According to r2SCAN meta-GGA, Y4BSe2S (space group #65) has an average distance from S to its 6 nearest neighbors of 2.990 Å.
At the HSE06 hybrid DFT level, Ba4SO3 (space group #64) shows an average distance from S to its 6 nearest neighbors of 3.026 Å.
According to DFT (PBEsol), Ba2La6Te3S5 (space group #44) has an average distance from S to its 6 nearest neighbors of 3.056 Å.
At the r2SCAN meta-GGA level, Pb6Sn2Te5S3 (space group #8) shows an average distance from S to its 6 nearest neighbors of 3.147 Å and an average distance from Te to its 6 nearest neighbors of 3.229 Å.
According to r2SCAN meta-GGA, Ti6C3S2 (space group C2/m) has an average distance from S to its 6 nearest neighbors of 2.468 Å.
According to HSE06 hybrid DFT, Pb6Se3STe2 (space group C2) has an average distance from S to its 6 nearest neighbors of 3.044 Å and an average distance from Se to its 6 nearest neighbors of 3.114 Å.
At the HSE06 hybrid DFT level, Pb6Te3SeS2 (space group #47) shows an average distance from S to its 6 nearest neighbors of 3.088 Å.
At the r2SCAN meta-GGA level, Y4BiTe2S (space group #74) shows an average distance from S to its 6 nearest neighbors of 3.039 Å.
According to HSE06 hybrid DFT, BaSr2TeS2 (space group Cc) has an average distance from S to its 6 nearest neighbors of 3.152 Å and an average distance from Te to its 6 nearest neighbors of 3.306 Å.
At the r2SCAN meta-GGA level, Zr4SeS (space group C2/m) shows an average distance from S to its 6 nearest neighbors of 2.690 Å and an average distance from Se to its 6 nearest neighbors of 2.736 Å.
At the r2SCAN meta-GGA level, Ca3MgSO3 (space group #38) shows an average distance from S to its 6 nearest neighbors of 2.588 Å.
At the r2SCAN meta-GGA level, Pb3SnTeSSe2 (space group C2/m) shows an average distance from S to its 6 nearest neighbors of 3.045 Å and an average distance from Te to its 6 nearest neighbors of 3.144 Å.
At the r2SCAN meta-GGA level, Sc6As4TeS (space group #12) shows an average distance from S to its 6 nearest neighbors of 2.720 Å and an average distance from Te to its 6 nearest neighbors of 2.895 Å.
At the DFT (PBEsol) level, Na2LaYTeS3 (space group #6) shows an average distance from S to its 6 nearest neighbors of 2.923 Å and an average distance from Te to its 6 nearest neighbors of 3.064 Å.
According to HSE06 hybrid DFT, SrMg5SeS5 (space group #1) has an average distance from S to its 6 nearest neighbors of 2.690 Å.
According to HSE06 hybrid DFT, Ba5SeS3Te (space group #44) has an average distance from S to its 6 nearest neighbors of 3.265 Å.
At the DFT (PBEsol) level, Cd2Pb4Sn6Te10SeS (space group #1) shows an average distance from S to its 6 nearest neighbors of 2.936 Å.
At the r2SCAN meta-GGA level, Sc4CSeS2 (space group #65) shows an average distance from S to its 6 nearest neighbors of 2.591 Å.
According to HSE06 hybrid DFT, BaSr2Te2S (space group #15) has an average distance from S to its 6 nearest neighbors of 3.206 Å and an average distance from Te to its 6 nearest neighbors of 3.365 Å.
At the r2SCAN meta-GGA level, MgPb7S8 (space group #12) shows an average distance from S to its 6 nearest neighbors of 2.952 Å.
At the r2SCAN meta-GGA level, SnGe6Se2S3Te2 (space group #44) shows an average distance from S to its 6 nearest neighbors of 2.915 Å.
At the HSE06 hybrid DFT level, Sr6Te4SSe (space group #12) shows an average distance from S to its 6 nearest neighbors of 3.142 Å and an average distance from Te to its 6 nearest neighbors of 3.309 Å.
At the DFT (PBEsol) level, Pb8Se5S (space group C2/m) shows an average distance from S to its 6 nearest neighbors of 2.941 Å and an average distance from Se to its 6 nearest neighbors of 3.019 Å.
According to HSE06 hybrid DFT, SrMg5S6 (space group C2/m) has an average distance from S to its 6 nearest neighbors of 2.678 Å.
According to DFT (PBEsol), Na2LaYTe3S (space group #6) has an average distance from S to its 6 nearest neighbors of 3.049 Å and an average distance from Te to its 6 nearest neighbors of 3.143 Å.
According to r2SCAN meta-GGA, CaMgLa4Se2S4 (space group Pm) has an average distance from S to its 6 nearest neighbors of 2.911 Å and an average distance from Se to its 6 nearest neighbors of 2.954 Å.
According to HSE06 hybrid DFT, Ba2SrCaS4 (space group P2/m) has an average distance from S to its 6 nearest neighbors of 3.074 Å.
At the HSE06 hybrid DFT level, Pb8Se3S3Te2 (space group #22) shows an average distance from S to its 6 nearest neighbors of 3.081 Å.
At the HSE06 hybrid DFT level, Pb2MgGeSe2S2 (space group #5) shows an average distance from S to its 6 nearest neighbors of 2.874 Å and an average distance from Se to its 6 nearest neighbors of 2.926 Å.
At the r2SCAN meta-GGA level, Sc6Se2Te3S (space group #5) shows an average distance from S to its 6 nearest neighbors of 2.485 Å and an average distance from Te to its 6 nearest neighbors of 2.964 Å.